First-principles data

We ran DFT (r2SCAN) on CuCoSnS4 (Imma) and found that its mean atomic volume is 17.8 A^3/atom.
When Bi2NaS3F (P2_1/m) is calculated with PBEsol+D3, the E_f is -1.15 eV/atom.
When the iron boride Fe4B3 (C2/c) ([001]–[010] shear strain: +4.5%) is calculated with r2SCAN+rVV10, the magnetic moment per atom is 1.14 Bohr magnetons per atom.
We ran hybrid DFT (HSE06) on TaNb6MoC4 (P3m1) and found that its E_f is -0.62 eV/atom.